DFT results

LDA predicts that LuLaSi₂O₇ (space group No. 5) has an electron effective mass of 0.54 m_e.
r²SCAN gives AlIn₂PSb₂ (space group No. 119) an electron effective mass of 0.06 m_e.